Computed values

We ran r2SCAN meta-GGA on NaEuHfNbO$_{6}$ (F-43m) and found that its μ$_{0M}$ is 0.62 T.